With rev-vdW-DF2, we obtain for SiH2Cl2* → SiH2Cl* + Cl* on the Si-terminated NiSi2(111) surface a r(Cl···Si) of the scissile bond in the transition structure of 2.25 angstrom, a magnitude of the imaginary frequency at the transition state in the rigid-slab approximation of 136 cm-1, a transition-state net Bader charge of the adsorbate of -0.33 e and a zero-point energy correction to the forward activation energy of -0.04 eV.
With rev-vdW-DF2, we obtain for the reaction SiClI* → SiI* + Cl* on Si-terminated tetragonal MoSi2(112) a r(Cl···Si) of the scissile bond in the transition structure of 2.31 angstrom, a magnitude of the imaginary frequency at the transition state in the rigid-slab approximation of 66 cm-1, a transition-state net Bader charge of the adsorbate of -0.37 e and a zero-point energy correction to the forward activation energy of -0.02 eV.